In3S4 (I4_1/amd, No. 141), substitutional Au on the In site (4-fold site), 1 in every 12 substituted by r2SCAN meta-GGA → N(E) within ~0.4 eV of E_F 0.218 states/eV per atom
AsSe3Y4 (I4/mmm, No. 139), substitutional S on the Se site (site 1 of 2), 1 in every 12 substituted by r2SCAN meta-GGA → N(E) within ~0.4 eV of E_F 0.407 states/eV per atom
Sb5Ti10V (C2, No. 5), neutral vacant Ti site (6-fold site), 32-atom host supercell by DFT-LDA → N(E) within ~0.4 eV of E_F 1.080 states/eV per atom
BiPd2Te3 (P-3m1, No. 164), substitutional As on the Bi site, 1 in every 6 substituted by HSE06 hybrid DFT → N(E) within ~0.4 eV of E_F 0.368 states/eV per atom
Sc2Se (P6_3/mmc, No. 194), substitutional Zr on the Sc site, 1 in every 16 substituted by DFT-LDA → N(E) within ~0.4 eV of E_F 1.291 states/eV per atom
Al3Cu2Ga3La2 (C2, No. 5) by DFT (PBEsol) → N(E) within ~0.4 eV of E_F 0.294 states/eV per atom, polycrystalline shear modulus in the Voigt-Reuss-Hill approximation 57.64 GPa, VRH-averaged elastic modulus E 142.5 GPa, highest Γ-point phonon frequency of the simulation cell 317.9 cm-1, alloy formation enthalpy from the I4mm parent compounds LaCuGa3 and LaCuAl3 -32.74 meV per atom, ν_VRH 0.236
Ag4AuCuSn4 (Pm, No. 6), substitutional Pb on the Sn site (next to 4 Ag, 1 Au, 2 Cu and 3 Sn), 12.5% Pb substitution by DFT (PBEsol) → N(E) within ~0.4 eV of E_F 0.330 states/eV per atom
Cr3Si-type AlMo3, substitutional Pb on the Mo site, 1 in every 24 substituted by HSEsol → N(E) within ~0.4 eV of E_F 0.397 states/eV per atom
Ca2Cu3Ge (P6_3/mmc, No. 194), neutral vacant Ca site, 36-atom host supercell by DFT (PBEsol) → N(E) within ~0.4 eV of E_F 0.381 states/eV per atom
B2 CoGa, substitutional Cd on the Ga site, 1 in every 16 substituted by DFT-LDA → N(E) within ~0.4 eV of E_F 0.598 states/eV per atom
cupric oxide (P4_2/mmc, No. 131), substitutional Pd on the Cu site, 12.5% Pd substitution by DFT (PBEsol) → N(E) within ~0.4 eV of E_F 0.553 states/eV per atom
Mo4Nb3W (P4/mmm, No. 123), neutral vacant Mo site (14-fold site), 32-atom host supercell by r2SCAN meta-GGA → N(E) within ~0.4 eV of E_F 0.675 states/eV per atom
Ge3La2SnZn4 (P-4m2, No. 115), neutral vacant La site, 30-atom host supercell by r2SCAN meta-GGA → N(E) within ~0.4 eV of E_F 0.222 states/eV per atom
BaLaAl2Ge2 (P-3m1) by HSE06 hybrid DFT → N(E) within ~0.4 eV of E_F 0.370 states/eV per atom
Sc4Ge2O (I4/mmm), Sb substituting for Ge, 1 in 10 by r²SCAN+SOC → N(E) within ~0.4 eV of E_F 0.750 states/eV per atom
Co7Fe3 (P-6m2, No. 187), substitutional Zn on the Co site (site 1 of 4), 14.3% Zn substitution by HSE06 hybrid DFT (remark: doubtful: the cell isn't fully relaxed) → N(E) within ~0.4 eV of E_F 0.466 states/eV per atom, spin polarization around the Fermi energy -51.05 %, total spin magnetic moment of the cell 20.64 μB, max. atomic spin moment m_s 3.138 μB
Ca4Cu (Pm-3m, No. 221), neutral Ca self-interstitial, 40-atom host supercell by r2SCAN meta-GGA (remark: doubtful: the cells may differ in a second way, such as a distortion that only some of them made, so their differences needn't come from the stated change) → N(E) within ~0.4 eV of E_F 0.919 states/eV per atom
Al3CuSi2Zr3 (P31m, No. 157) by DFT (PBEsol) → N(E) within ~0.4 eV of E_F 0.401 states/eV per atom
CoCuFeGe2 (Pmma, No. 51), substitutional Li on the Cu site, 25% Li substitution by DFT (PBEsol) → N(E) within ~0.4 eV of E_F 0.651 states/eV per atom
RuCu3Al4 (P4/mmm), neutral Cu-on-Ru antisite, 32-atom cell by DFT (PBEsol) → N(E) within ~0.4 eV of E_F 0.292 states/eV per atom
CSeY2 (P6_3/mmc, No. 194), substitutional As on the C site, 1 in every 8 substituted by DFT (PBEsol) → N(E) within ~0.4 eV of E_F 0.154 states/eV per atom
Al10Co2NbTi (I4/mmm, No. 139) by r2SCAN meta-GGA → N(E) within ~0.4 eV of E_F 0.420 states/eV per atom, alloy formation enthalpy from the P4/mmm parent compounds NbCoAl5 and TiCoAl5 -1.846 meV per atom
BiC2Sc4 (R-3m, No. 166), substitutional W on the Sc site (site 2 of 2), 6.25% W substitution by TM → N(E) within ~0.4 eV of E_F 0.616 states/eV per atom
YbIn (Pm-3m) by mBEEF → N(E) within ~0.4 eV of E_F 0.425 states/eV per atom
Co3GaN (R-3m), P substituting for N, 1 in 7 by r2SCAN meta-GGA → N(E) within ~0.4 eV of E_F 0.536 states/eV per atom, spin polarization around the Fermi energy -36.70 %, total spin magnetic moment of the cell 20.27 μB, max. atomic spin moment m_s 1.249 μB
Ag2CoCu (Pmm2, No. 25), substitutional Zn on the Cu site, 1 in every 8 substituted by r2SCAN meta-GGA (remark: doubtful: the cells may be in different spin or electronic states, so their differences needn't come from the stated change) → N(E) within ~0.4 eV of E_F 0.410 states/eV per atom, spin polarization around the Fermi energy -31.64 %, total spin magnetic moment of the cell 15.36 μB, max. atomic spin moment m_s 2.001 μB
Ag9Bi2Y (P-1, No. 2), neutral vacant Ag site (site 3 of 3), 36-atom host supercell by vdW-DF2 → N(E) within ~0.4 eV of E_F 0.421 states/eV per atom
LaPd6Y (P4/mmm, No. 123), neutral vacant Y site, 32-atom host supercell by DFT (PBEsol) → N(E) within ~0.4 eV of E_F 0.713 states/eV per atom
TiRh5 (Cmmm), Mn substituting for Ti, 1 in 6 by DFT (PBEsol) → N(E) within ~0.4 eV of E_F 1.059 states/eV per atom, spin polarization around the Fermi energy 5.35 %, total spin magnetic moment of the cell 2.174 μB, max. atomic spin moment m_s 2.913 μB
tetragonal diiron boride (I4/mcm, No. 140), substitutional Au on the Fe site, 1 in every 16 substituted by DFT (PBEsol) → N(E) within ~0.4 eV of E_F 0.815 states/eV per atom, spin polarization around the Fermi energy -14.94 %, total spin magnetic moment of the cell 25.98 μB, max. atomic spin moment m_s 1.934 μB
TaNi2Te3, Co substituting for Ni (9-fold site) in a sheet, 1 in 12 by HSE06 hybrid DFT → N(E) within ~0.4 eV of E_F 0.318 states/eV per atom
PS8V4 (F-43m, No. 216) by HSE06 hybrid DFT → N(E) within ~0.4 eV of E_F 0.186 states/eV per atom, spin polarization around the Fermi energy -43.58 %, max. atomic spin moment m_s 0.987 μB